First-principles data

| Crystal | Symmetry | System | Functional | Remark | Result |
|---|---|---|---|---|---|
| Cu3AgCl4 | P-43m | - | GFN1-xTB (tight binding) | - | Poisson's ratio (Voigt–Reuss–Hill average) 0.414; vL (polycrystal) 4.098 km s⁻¹; polycrystalline transverse sound velocity 1.569 km s⁻¹; Debye temperature derived from elastic moduli 188.3 K |
| LuScFe4O8 | C2/m | - | HSEsol | not the ground state | calculated band-gap energy 0.0 eV |
| Ta3ZrSi4 | Pmm2 | - | DFT-PBEsol | - | E_form -0.4 eV per atom |
| Si3H | P-3m1 | +2% biaxial strain parallel to (0001), zero out-of-plane strain | rev-vdW-DF2 | without LO-TO splitting | top zone-centre optical mode 2100 cm^-1 |